DFT results

Calculations on Hf2TiSe6 (space group R-3, rhombohedral) (-1.2% axial strain in the [11-20] direction) with PBE+D3(BJ) (remark: doubtful) yield an electronic DOS in a window of about ±0.2 eV centered on the Fermi energy of 0.148 states/eV per atom. With r2SCAN meta-GGA, we obtain for RuNi (space group P-3m1, trigonal) an electronic DOS in a window of about ±0.2 eV centered on the Fermi energy of 1.306 states/eV per atom and an avg. Fermi velocity vF of 2.969 10⁵ m/s. Calculations on a 2D slab of VSe2 (uniaxial ε = -1.5% along the shortest lattice translation) with DFT (PBEsol) yield an electronic DOS in a window of about ±0.2 eV centered on the Fermi energy of 0.554 states/eV per atom, a spin polarization near EF of -12.27 %, a largest local magnetic moment (spin contribution) of 0.586 μ_B, an elastic strain energy of 1.857 meV atom⁻¹ and a uniaxial stress (tension positive) of -1.162 N/m. Calculations on TiTaC2 (space group R-3m) with optB88-vdW yield an electronic DOS in a window of about ±0.2 eV centered on the Fermi energy of 0.300 states/eV per atom and an avg. Fermi velocity vF of 6.709 10⁵ m/s. With DFT (PBEsol), we obtain for CdGa (space group Pnma, orthorhombic) an electronic DOS in a window of about ±0.2 eV centered on the Fermi energy of 0.353 states/eV per atom. Calculations on a 2D slab of LuTe3 with DFT (PBE) (remark: doubtful) yield an electronic DOS in a window of about ±0.2 eV centered on the Fermi energy of 0.244 states/eV per atom. With DFT-LDA, we obtain for ordered PdGe0.4Si0.6 (space group C2/m, monoclinic) (remark: doubtful: the average over energy may be far from the value at the Fermi level itself, and can even change the other way) an electronic DOS in a window of about ±0.2 eV centered on the Fermi energy of 0.331 states/eV per atom. With DFT (PBE), we obtain for Te (space group Pm-3m) (-1% biaxial strain in the (001) plane) an electronic DOS in a window of about ±0.2 eV centered on the Fermi energy of 0.562 states/eV per atom, an avg. Fermi velocity vF of 15.59 10⁵ m/s, an elastic strain energy of 2.431 meV atom⁻¹ and a direction-averaged in-plane stress σip (positive for tension) of -1.262 GPa. With r2SCAN meta-GGA, we obtain for TiCo (space group Pm-3m) (remark: not the ground state) an electronic DOS in a window of about ±0.2 eV centered on the Fermi energy of 0.606 states/eV per atom, an avg. Fermi velocity vF of 4.177 10⁵ m/s and a largest local magnetic moment (spin contribution) of 1.366 μ_B. With DFT (PBEsol), we obtain for IrCuAl6 (space group P-6m2, hexagonal) (2.5 GPa) an electronic DOS in a window of about ±0.2 eV centered on the Fermi energy of 0.327 states/eV per atom. With DFT-LDA, we obtain for TiCoSi (space group P-62m, hexagonal) (+0.75% axial strain in the [0001] direction) an electronic DOS in a window of about ±0.2 eV centered on the Fermi energy of 0.716 states/eV per atom. With vdW-DF-cx, we obtain for GaVS2Se2 (space group P-4m2, tetragonal) (under biaxial strain of -4.5% in the (001) plane) an electronic DOS in a window of about ±0.2 eV centered on the Fermi energy of 0.471 states/eV per atom, a spin polarization near EF of 57.99 % and a largest local magnetic moment (spin contribution) of 1.014 μ_B.